With r²SCAN, we obtain for PrCd in Pm3̄m a mean Bader charge (Pr) of 1.13 e and a mean Bader charge (Cd) of -1.13 e.